- melt-quenched amorphous tin zinc oxide (Sn₀.₇₇Zn₀.₂₃O₁.₇₇): r²SCAN+rVV10 (remark: a learned potential made the glass) harmonic specific heat at 500 K 0.459 J/g·K, harmonic specific heat at 600 K 0.474 J/g·K
- melt-quenched amorphous hafnium-silicon-nitrogen-oxygen (18.2 at.% Hf, 18.2 at.% Si, 18.2 at.% N and 45.5 at.% O), B interstitial, site-averaged, E_F at the VBM, referenced to α-rhombohedral B: r2SCAN (remark: the same calculation in HSE06 failed its lab check in oxides; a learned potential made the glass) defect formation enthalpy in charge state +3 -3.60 eV, defect formation enthalpy in charge state +2 -1.44 eV, defect formation enthalpy in charge state +1 -0.13 eV
- amorphous Si41Ca25B19Al15 oxide: r²SCAN+rVV10 (remark: a learned potential made the glass) Cahill-Watson-Pohl minimum thermal conductivity at T = 300 K 1.0 W m⁻¹ K⁻¹, high-temperature minimum thermal conductivity (Cahill model) 1.1 W m⁻¹ K⁻¹, longitudinal sound velocity v_l 5.49 km/s, transverse sound velocity 3.02 km/s
- melt-quenched amorphous silicon lanthanum tantalum oxynitride (Si₀.₈₈La₀.₀₆Ta₀.₀₆O₁.₄₀₅N₀.₃₉₆): a learned potential volumetric mass density 3.062 g/cm3, number of atoms per unit volume 71.790 atoms/nm³, average cation CN 4.215
- amorphous In46Ga28Zn20Zr6 oxide: r²SCAN+rVV10 (remark: a learned potential made the glass) average Born effective charge of Ga 2.92 e, average Born effective charge of In 3.26 e, average Born effective charge of O -2.13 e, average Born effective charge of Zn 2.16 e, average Born effective charge of Zr 4.96 e
- amorphous Al47Hf20Zr19Si14 oxide: r²SCAN+rVV10 (remark: a learned potential made the glass) harmonic specific heat at 100 K 0.165 J/g·K, harmonic specific heat at 150 K 0.269 J/g·K, harmonic specific heat at 200 K 0.357 J/g·K, harmonic specific heat at 250 K 0.427 J/g·K, harmonic specific heat at 300 K 0.481 J/g·K, harmonic specific heat at 400 K 0.555 J/g·K
- amorphous La2O3, interstitial K: HSE06 (remark: this method failed its lab check; a learned potential made the glass; the carrier often lies away from the defect) standard deviation of the thermodynamic transition level ε(+1/0) with respect to the VBM, over sites 0.14 eV
- melt-quenched amorphous Se₀.₄₇S₀.₂₂Ge₀.₁₉Te₀.₁₂: r²SCAN+rVV10 (remark: a learned potential made the glass; its conductivities tend to be high) Cahill-Watson-Pohl minimum thermal conductivity at T = 300 K 0.25 W m⁻¹ K⁻¹, high-temperature minimum thermal conductivity (Cahill model) 0.25 W m⁻¹ K⁻¹, longitudinal sound velocity v_l 2.13 km/s, transverse sound velocity 1.14 km/s
- melt-quenched amorphous Ge₀.₄₉Te₀.₃₃Se₀.₁₈: r²SCAN+rVV10 (remark: a learned potential made the glass) volumetric mass density 5.272 g/cm3, Young's modulus 29.563 GPa, average CN 3.012, average bond length 2.634 Å, E_form 0.002 eV per atom
- melt-quenched amorphous silicon boron lanthanum oxynitride (Si₀.₆₈B₀.₁₇La₀.₁₅O₀.₅₆₆N₀.₈₄₉): r²SCAN+rVV10 (remark: a learned potential made the glass) Cahill-Watson-Pohl minimum thermal conductivity at T = 300 K 1.2 W m⁻¹ K⁻¹, high-temperature minimum thermal conductivity (Cahill model) 1.5 W m⁻¹ K⁻¹, longitudinal sound velocity v_l 6.91 km/s, transverse sound velocity 3.82 km/s
- melt-quenched amorphous aluminum-hafnium-oxygen (25 at.% Al, 12.5 at.% Hf and 62.5 at.% O), O-site Se: HSE06 (remark: this method missed its lab check; a learned potential made the glass) SD of vertical charge transition level from E_VBM across defect sites (q: +2 → +1) 0.58 eV, SD of vertical charge transition level from E_VBM across defect sites (q: +1 → +2) 0.47 eV, SD of vertical charge transition level from E_VBM across defect sites (q: +1 → 0) 0.53 eV, SD of vertical charge transition level from E_VBM across defect sites (q: 0 → +1) 0.46 eV
- melt-quenched amorphous lanthanum-silicon-oxygen (18.2 at.% La, 18.2 at.% Si and 63.6 at.% O), La-site Hf, site-to-site average: HSE06 (remark: this method missed its lab check; a learned potential made the glass) vertical charge transition level above the VBM, charge 0 to +1 2.78 eV, vertical defect level below E_c, charge state 0 to +1 3.06 eV, vertical charge transition level above the VBM, charge -1 to 0 1.73 eV, vertical defect level below E_c, charge state -1 to 0 4.10 eV
- melt-quenched amorphous Se₀.₃₉As₀.₃₇Ge₀.₂₄: r²SCAN+rVV10 (remark: a learned potential made the glass; its conductivities tend to be high) Cahill-Watson-Pohl minimum thermal conductivity at T = 300 K 0.33 W m⁻¹ K⁻¹, high-temperature minimum thermal conductivity (Cahill model) 0.33 W m⁻¹ K⁻¹, longitudinal sound velocity v_l 2.60 km/s, transverse sound velocity 1.44 km/s
- melt-quenched amorphous Ge₀.₃₂Se₀.₃₂S₀.₁₈Sb₀.₀₉Si₀.₀₉: a learned potential volumetric mass density 4.059 g/cm3, number of atoms per unit volume 36.065 atoms/nm³, mean coordination number (MCN) 2.943
- amorphous Al61Hf33Ti6 oxide: r²SCAN with HSE06's shift (remark: a learned potential made the glass) calculated E_g (Tauc) 4.230 eV, RI at 633 nm 1.883
- melt-quenched amorphous Al₀.₅Mg₀.₄Si₀.₁Ox: r²SCAN+rVV10 (remark: a learned potential made the glass) Cahill-Watson-Pohl minimum thermal conductivity at T = 300 K 1.3 W m⁻¹ K⁻¹, high-temperature minimum thermal conductivity (Cahill model) 1.7 W m⁻¹ K⁻¹, longitudinal sound velocity v_l 7.32 km/s, transverse sound velocity 3.99 km/s
- melt-quenched amorphous indium tin gallium oxide (Sn/(In+Sn+Ga) = 0.24, Ga/(In+Sn+Ga) = 0.12): r²SCAN+rVV10 (remark: a learned potential made the glass) harmonic specific heat at 100 K 0.165 J/g·K, harmonic specific heat at 150 K 0.241 J/g·K, harmonic specific heat at 200 K 0.299 J/g·K, harmonic specific heat at 250 K 0.342 J/g·K, harmonic specific heat at 300 K 0.373 J/g·K, harmonic specific heat at 400 K 0.412 J/g·K
- melt-quenched amorphous Sn₀.₆₉Zn₀.₁₂Ga₀.₁Al₀.₀₉Ox: r²SCAN with HSE06's shift (remark: a learned potential made the glass) RI at 633 nm 2.027
- melt-quenched amorphous Se₀.₄₉Ge₀.₃₇Te₀.₁₄: r²SCAN+rVV10 (remark: a learned potential made the glass; this method failed its lab check; its conductivities tend to be low) AF thermal conductivity at 100 K 0.137 W m⁻¹ K⁻¹, AF thermal conductivity at 150 K 0.146 W m⁻¹ K⁻¹, AF thermal conductivity at 200 K 0.150 W m⁻¹ K⁻¹, AF thermal conductivity at 250 K 0.152 W m⁻¹ K⁻¹, AF thermal conductivity at 400 K 0.154 W m⁻¹ K⁻¹, AF thermal conductivity at 500 K 0.155 W m⁻¹ K⁻¹
- melt-quenched amorphous Te₀.₅₃Ge₀.₂₇As₀.₂: r²SCAN+rVV10 (remark: a learned potential made the glass; this method failed its lab check; its conductivities tend to be low) AF thermal conductivity at 100 K 0.129 W m⁻¹ K⁻¹, AF thermal conductivity at 150 K 0.134 W m⁻¹ K⁻¹, AF thermal conductivity at 200 K 0.136 W m⁻¹ K⁻¹, AF thermal conductivity at 250 K 0.137 W m⁻¹ K⁻¹, AF thermal conductivity at 400 K 0.138 W m⁻¹ K⁻¹, AF thermal conductivity at 500 K 0.139 W m⁻¹ K⁻¹
- melt-quenched amorphous boron-carbon-nitrogen (60 at.% B, 10 at.% C and 30 at.% N, density 2.279 g/cm³): r²SCAN+rVV10 (remark: a learned potential made the glass) Cahill-Watson-Pohl minimum thermal conductivity at T = 300 K 1.8 W m⁻¹ K⁻¹, high-temperature minimum thermal conductivity (Cahill model) 3.2 W m⁻¹ K⁻¹, longitudinal sound velocity v_l 11.0 km/s, transverse sound velocity 6.45 km/s
- melt-quenched amorphous ZrHfSiOx (Zr:Hf:Si = 74:20:6): r²SCAN with HSE06's shift (remark: a learned potential made the glass) calculated E_g (Tauc) 5.135 eV, RI at 633 nm 2.136
- amorphous In84Sn9Zn7 oxide: r²SCAN with HSE06's shift (remark: a learned potential made the glass) RI at 633 nm 2.161
- amorphous La35Al33Hf32 oxide: r²SCAN+rVV10 (remark: a learned potential made the glass) density d 6.49 g/cm3